First-principles data

| formula | system | method | remark | result |
|---|---|---|---|---|
| the reaction SiI2N(CH3)2* → SiIN(CH3)2* + I* on Si-terminated NbSi2(10-12) | - | RPBE//rev-vdW-DF2 | not checked against measurements | reaction energy with each species adsorbed separately -0.69 eV |
| gaseous Si(iPr)Cl2 | name: dichloro(isopropyl)silicon | binary-encounter-Bethe (BEB) theory on Hartree-Fock orbitals with an ωB97M-V threshold | not checked against measurements | total electron-impact ionization cross section at 70 eV 16.9 Å²; total electron-impact ionization cross section at 100 eV 16.3 Å²; total electron-impact ionization cross section at 200 eV 12.6 Å²; total electron-impact ionization cross section at 500 eV 7.27 Å²; total electron-impact ionization cross section at 1000 eV 4.37 Å² |
| gaseous HfCl2(NEt2) | name: dichloro(diethylamido)hafnium | B2GP-PLYP-D3(BJ)//ωB97X-D3(BJ) | not checked against measurements | VIE 6.83 eV; adiabatic IE with rearrangement upon ionization 6.26 eV; vertical first electron affinity 0.76 eV; electron affinity E(optimized neutral) − E(optimized anion) 0.84 eV; VDE of the anion 1.03 eV |
| gaseous SiBr(NMe2)3⁻ | doublet, anion of: bromotris(dimethylamino)silane | ωB97X-D3(BJ) | the ion is at best metastable | Si–Br separation 3.017 angstrom; shortest center-to-ligand Si-N distance 1.751 angstrom; longest Si–N distance from the central atom to a ligand 1.768 angstrom; min ∠Br-Si-N 88 deg; largest angle subtended at Si by Br and N 146 deg; smallest angle subtended at silicon by two bonded nitrogen atoms 101 deg |
| N2H4 adsorbate on Ir(211) | - | rev-vdW-DF2 | - | ΔZPE_ads 0.09 eV; net adsorbate charge (Bader partitioning of the electron density) 0.29 e; adsorption-induced work function shift Δφ for a surface area of 1.09 nm² per adsorbate -1.60 eV; wavenumber of the stiffest harmonic adsorbate mode 3404 cm^-1 |
| [Hf(C6H5O7)(OH)2(H2O)2]⁻(aq) | capped octahedral, singlet, ligand bound by 1 alcohol O and 2 carboxyl O, protonated at carboxyl O; ligand, in any protonation state: citrate | ωB97M-V/SMD//B3LYP-D4 with no outer waters | - | Wiberg bond order from Hf to the ligand's alcohol O 0.54; lowest Hf–O(carboxyl) Wiberg bond index 0.40; maximum Hf–O(carboxyl) Wiberg bond index (WBI) 0.50; Hf–OH Wiberg bond index (min) 0.77; maximum hafnium–hydroxide bond order (Wiberg) 0.78; Wiberg index of the hafnium–water bond 0.30 |
| amorphous Ga-Zn oxide (Ga:Zn = 1:2) | Zn atom (bonded to 3 O; to 4 O without the defect; 1.98 Å from the defect) at an O vacancy (charge 0; the missing O was bonded to 1 Ga and 3 Zn; nearest metals Zn at 1.5 Å, Ga at 1.7 Å, Zn at 2.0 Å, Zn at 3.1 Å and Zn at 3.2 Å) | HSE06 on r2SCAN geometries | such values missed their lab check; a learned potential made the glass | ⁶⁷Zn C_Q -37.0 MHz |
| bare Cu(111) surface | reaction [C6H13S]* + Ru(EtCp)2 → EtCp* + [C6H13S]Ru(EtCp) (Ru(EtCp)2 = bis(ethylcyclopentadienyl)ruthenium) at a full inhibitor layer of hexanethiol (bound by HexSH → C6H13S* + ½ H2; 6.1 per nm²), less one molecule per cell,, 1.48 nm² surface unit cell, gas-phase pressure of 10 Pa | transition-state theory on rev-vdW-DF2//r2SCAN+rVV10 | not checked against measurements; a lower path may exist; an inhibitor lifts off the surface, over an unknown barrier; from a constrained structure, not a true saddle; with estimated vibrations | log10 of the rate constant from the adsorbed state in s⁻¹ at 250 °C -46.2 |
| amorphous InGaZnO4 | Ga atom (bonded to 4 O; 3.58 Å from the defect) at interstitial H (charge +1; as a hydroxyl; nearest metals Zn at 2.5 Å, Zn at 2.5 Å, In at 2.6 Å, Zn at 2.7 Å and Ga at 3.1 Å) | r²SCAN | not checked against measurements; a learned potential made the glass; includes a lasting rearrangement of the glass; without the cell's charged background, about 0.2 eV higher per unit of positive charge; with the core hole its sign may differ | initial-state chemical shift of the Ga 1s binding energy from its mean in the defect-free film 0.20 eV; defect-induced initial-state shift in the Ga 1s binding energy of the same atom 0.04 eV |
| the gas-phase dissociative electron attachment e⁻ + norbornadiene → C7H7⁻ (SMILES C1=CC2C=C[C]1C2) + H | parent molecule: bicyclo[2.2.1]hepta-2,5-diene | CCSD(T)//ωB97X-D3(BJ) | not checked against measurements | thermochemical reaction threshold ΔE(0 K) 3.97 eV |
| CN* → C* + N* on Ni(111) | - | rev-vdW-DF2 | this method missed its lab check | energy barrier for the surface reaction from the adsorbed initial state 1.86 eV |
| dual cation-doped m-ZrO2 (P21/c) with Gd on 3.12% and Sc on 3.12% of cation sites and charge-compensating vacancies on 1.56% of O sites | zero external stress, random alloy modelled by one Zr30GdScO63 SQS | PBEsol | - | mean static dielectric constant at fixed strain 20.4; smallest eigenvalue of the static εr tensor at zero strain change 17.0; intermediate principal static κ at fixed strain 21.3; highest principal static k value at fixed strain 23.0 |